DFT results

HSE06 on r2SCAN geometries run on amorphous In-Ga-Zn oxide (In:Ga:Zn = 5:1:3), O atom (bonded to 3 In and 1 Zn; 3.70 Å from the defect) at interstitial H (charge +1; as a hydroxyl; nearest metals In at 2.3 Å, In at 2.5 Å, In at 2.6 Å, Ga at 2.6 Å and In at 3.2 Å) (remark: such values missed their lab check; a learned potential made the glass) finished: electric quadrupole coupling constant C_Q of the O-17 nucleus = 1.72 MHz
r2SCAN with semicore states run on amorphous InGaZnO4 of low density (5.53 g/cm³), O atom (bonded to 2 Ga and 1 Zn at 1.81 to 2.02 Å), defect-free, quenched sample 5 (remark: such values missed their lab check; a learned potential made the glass) finished: electric quadrupole coupling constant C_Q of the O-17 nucleus = 4.51 MHz